According to r²SCAN, an H atom (neighbours Ga at 1.67 Å (which has 3 O), Ga at 1.88 Å (3 O); nearest O at 2.71 and 2.72 Å) at an O vacancy holding one H (charge 0; as H on metal; the missing O was bonded to 3 Ga; nearest metals Ga at 1.8 Å, Ga at 1.9 Å, Ga at 2.8 Å, Ga at 2.9 Å and Zn at 3.4 Å) in amorphous GaZnO_x (Ga/Zn = 5/1) (remark: not checked against measurements; a learned potential made the glass; the structure isn't a minimum in HSE06; this form is never the stable one in HSE06) has an A$_{iso}$(¹H) of 87 MHz, a ¹H A-tensor principal value (smallest by absolute value) of 79.0 MHz, an intermediate-magnitude principal value of the ¹H hyperfine tensor of 80.0 MHz and a principal ¹H hyperfine coupling constant of greatest magnitude of 102 MHz.

At the transition-state theory on r2SCAN on r2SCAN+rVV10 geometries level, one H2O molecule in densified amorphous SiO$_2$ network (remark: not checked against measurements; the glass is a bond-switching model; may hold only below about 10^5 Pa; uncertain by an order of magnitude or more; a real film may be far more permeable; in some cells a lower path may be missing) shows a dilute-gas permeability at 25 °C (log10 of the value in mol/(m s Pa), median of 5 cells) of -32.1.

According to PBE0-D3(BJ)//ωB97X-D3(BJ), the gas-phase dissociative ionization e⁻ + SiH2Et → SiHEt + H⁺ + 2 e⁻ (remark: not checked against measurements) has a thermodynamic threshold (T = 0 K) of 16.57 eV.

At the ωB97M-V//ωB97X-D3(BJ) level, the gas-phase dissociation TaCl(NMe2)⁻ → Ta(NMe2)⁻ + Cl (remark: not checked against measurements; a ground state's spin is unsure) shows a dissociation energy at 0 K of 5.61 eV.

At the optB88-vdW//rev-vdW-DF2 level, cyclo[C(C(C)(CH$_3$))CHCHC(CH$_3$)CHCH]* + O* → cyclo[C(C(C)(CH$_3$))CHCHC(CH$_2$)CHCH]* + OH* on Ru(0001) (remark: not checked against measurements) shows a reaction energy with each species adsorbed separately of 0.48 eV.

According to detailed balance with unit sticking on rev-vdW-DF2, HCHO adsorbed on Rh(111) (remark: this method missed its lab check on binding energies) has a desorption rate constant at 200 °C, log10(k/s⁻¹) of 6.0, a desorption rate constant at 300 °C, log10(k/s⁻¹) of 7.9 and a desorption rate constant at 400 °C, log10(k/s⁻¹) of 9.3.

At the PBEsol on rescaled RPBE geometries level, F trapped at a vacancy in Co [Fm-3m] (ferromagnetic, F next to 9 Co, including the vacancy's formation, F taken from F2 gas) (remark: not checked against measurements) shows a solution energy E$_{sol}$ excluding zero-point energy of 0.85 eV and a heat of solution with the ZPE correction calculated in RPBE of 0.85 eV.

According to r2SCAN on r2SCAN+rVV10 geometries, a Si atom (in C3H7Cl2Si; bonded to C and 2 Cl, and to 2 O of the surface) of reacted Si(nPr)Cl3 (split into C3H7Cl2Si (on O and Zr) and Cl (on Zr)) on monoclinic ZrO$_2$(-111) hydroxylated to 4.5 bridged OH groups/nm² (coverage 0.75 per nm²) (remark: other products may be lower) has an initial-state Bader charge of Si (no core hole) of 2.94 e, a net Bader charge of the core-ionized silicon atom, core-hole charge included of 2.36 e and a core-hole-induced increase in the adsorbate's Bader electron count (overestimates CT) of 0.42.

According to ωB97M-V//ωB97X-D3(BJ), the dissociative attachment process e + BHI$_2$ → I⁻ + BHI in the gas phase (remark: not checked against measurements) has a thermodynamic threshold (T = 0 K) of 0.59 eV.

According to ωB97M-V/SMD//B3LYP-D4 with no outer waters, [Ce(OH)$_4$(H$_2$O)$_2$] in water (distorted octahedral, singlet) has an energy of the highest occupied molecular orbital of -10.385 eV, a LUMO eigenvalue (state may have diffuse character) of -0.335 eV, a Gibbs energy of solvation in a continuum solvent of -211.7 kJ/mol and a molecular dipole moment of 13.01 D.

According to r2SCAN+rVV10, a shorted capacitor of polar (Pca21) Hf0.5Zr0.5O2 (001) between Si-ended MoSi2(001) electrodes (8 cation planes thick, ordered alloy, tetragonal MoSi2 strained to fit the film, abrupt single-domain model, polarization counted from cubic fluorite, polarized from bottom to top, with one O vacancy in the outermost layer at the bottom interface, one per 53 Å², neutral cell, planes counted from the interface that the polarization points away from) (remark: not checked against measurements) has a shift of the local bands in cation layer 1 caused by the defect, measured from the Fermi energy of -0.13 eV, a shift of the local bands in cation layer 2 caused by the defect, measured from the Fermi energy of -0.15 eV, a shift of the local bands in cation layer 3 caused by the defect, measured from the Fermi energy of -0.13 eV, a shift of the local bands in cation layer 4 caused by the defect, measured from the Fermi energy of -0.11 eV, a shift of the local bands in cation layer 5 caused by the defect, measured from the Fermi energy of -0.08 eV and a shift of the local bands in cation layer 6 caused by the defect, measured from the Fermi energy of -0.05 eV.

According to r2SCAN-D4//ωB97X-D3(BJ), the gas-phase dissociative ionization e⁻ + GeH3(OSiMe3) → GeH3⁺ + OSiMe3 + 2 e⁻ (remark: not checked against measurements) has a thermodynamic threshold (T = 0 K) of 12.33 eV.

At the r²SCAN level, a Ga atom (bonded to 5 O; 2.67 Å from the defect) at interstitial H (charge -1; as H on metal; nearest metals In at 2.1 Å, In at 2.1 Å, Zn at 2.7 Å, Ga at 2.7 Å and In at 2.7 Å) in amorphous InGaZnO$_4$ (remark: such values missed their lab check; a learned potential made the glass; usually not the lowest form at this charge) shows a ⁷¹Ga C_Q of 21.3 MHz and an EFG tensor asymmetry of 0.13.

At the r2SCAN+rVV10 level, the reaction AlMe3 → AlMe2* + Me* (AlMe3 = trimethylaluminium) on a-Al$_2$O$_3$ (7.2 OH/nm²) (1.11 nm² cell) (remark: one patch of a glass that a learned potential made; other bonds change too; the slab has a lower form) shows a Bader charge of the reacting O atom at the transition state of -1.72 e and a Bader charge of the reacting C atom at the transition state of -0.74 e.

At the PBE0-D3(BJ)//ωB97X-D3(BJ) level, the gas-phase abstraction Al(CH3CH(CH3)O)(CH3)2 + OH → Al(CH3CH(CH3)O)(CH2)(CH3) + H2O (remark: the same calculation in ωB97M-V missed its lab check on activation energies; the saddle lies below the separated products) shows a Δ‡H at 298 K (doublet PES, referenced to separated reactants) of -107.7 kJ/mol.

According to r²SCAN, an O atom (bonded to 3 Zn; 2.94 Å from the defect) at interstitial H (charge -1; as H on metal; nearest metals Zn at 1.6 Å, Ga at 2.4 Å, Zn at 2.8 Å, Zn at 2.9 Å and Zn at 3.0 Å) in amorphous InGaZnO_x (In/Ga/Zn molar ratio 1/3/6) (remark: not checked against measurements; a learned potential made the glass; usually not the lowest form at this charge; without the cell's charged background, about 0.2 eV higher per unit of positive charge; with the core hole its sign may differ) has an O 1s binding energy shift in the initial-state approximation, relative to the O mean in the pristine film of -0.76 eV and an O 1s binding energy shift without final-state effects, relative to the same atom in the absence of the defect of -0.07 eV.

According to rev-vdW-DF2, the sublimation 1/2 Al2(NEt2)2H4(s) → AlC4H12N(g) (molecular crystal, space group P21/c, 2 formula units per primitive cell) (remark: this method missed its lab check on differences between like compounds) has a vibrational zero-point energy of the vapour relative to the solid of -6.8 kJ/mol.

According to ωB97X-D3(BJ), the gas-phase abstraction TiCpCl3 + CH3 → TiCpCl2 + CH3Cl has a ΔS‡ (298 K, 1 bar, doublet path, vs. separated reactants) of -138.9 J/(mol K) and a ΔZPVE from the separated reactants to the doublet TS of 9.2 kJ/mol.

According to ωB97M-V//PBE0-D3(BJ), the gas-phase reaction Al(CH3CH(CH2)CH3)Cl2 → Al(CH3)Cl2 + CH3CHCH2 (remark: this method missed its lab check on main-group barriers) has an enthalpy of activation at 298 K for a single step of 148.2 kJ/mol.

At the HSEsol level, Co on Mg's site in MgO [Fm-3m] (in its lowest form at each charge) (remark: not checked against measurements) shows a charge-state transition level (0/-1) referenced to the VBM of 5.08 eV, a pressure coefficient of the energy separation from the VBM up to the (0/-1) level of 16 meV/GPa and a pressure coefficient of E$_C$ − ε(0/-1) of 47 meV/GPa.

According to ωB97X-D3(BJ), the post-reactive complex for NbBr$_5$ + Al(C$_2$H$_5$)$_3$ → Nb(C$_2$H$_5$)Br$_4$ + Al(C$_2$H$_5$)$_2$Br (ligand exchange, gas phase) (singlet) has a scissile Nb–Br bond distance of 2.74 Å, a MBO(Nb–Br) for the bond broken during the reaction of 0.63, a scissile Al–C bond distance of 3.67 Å, a MBO(Al–C) for the bond broken during the reaction of 0.00, a d(Nb–C) for the bond formed by the reaction of 2.14 Å and a MBO(Nb–C) for the bond formed during the reaction of 1.13.

At the PBE0-D3(BJ) level, gaseous GeCl4(thf) (thf: tetrahydrofuran) shows a d$_{min}$(Ge-Cl), central atom to ligand of 2.112 Å, a max. Ge-Cl bond length (central atom to ligand) of 2.123 Å, a R(Ge-O), central atom-ligand of 3.254 Å, an intrinsic atomic orbital charge on the central Ge of 1.03 e and a central-atom Ge charge from Bader charge analysis of 2.00 e.

At the r2SCAN molecular dynamics level, one impact of a neutral 8 eV He atom on bare W(100) (incident along the normal, on a line that passes 0.81 Å from W at the top and 1.67 Å from W 1.5 Å below the top, slab at 0 K) (remark: not checked against measurements; one trajectory, not a mean) shows a reflected He kinetic energy of 7.68 eV, a reflected He energy as a percentage of its incident energy of 96.0 %, a θ$_{out}$ of reflected He w.r.t. the surface normal of 58 deg and an angle between the incident and final velocities of the scattered He of 122 deg.

According to transition-state theory on ωB97M-V//r2SCAN+rVV10, the reaction [C4H10N]* + HfCl4 → Cl* + [C4H10N]HfCl3 at a full inhibitor layer of butylamine (bound by BuNH2 + OH* → C4H10N* + H2O; 4.2 per nm²) on a-HfO$_2$ (6.7 OH/nm²) (1.19 nm² cell, gas at 10 Pa) (remark: not checked against measurements; one patch of a glass that a learned potential made; with estimated vibrations) has a log10(net TOF / s⁻¹) at 150 °C, without competing reactions of -1.1, a log10(net TOF / s⁻¹) at 250 °C, without competing reactions of -1.2 and a log10(net TOF / s⁻¹) at 350 °C, without competing reactions of -1.2.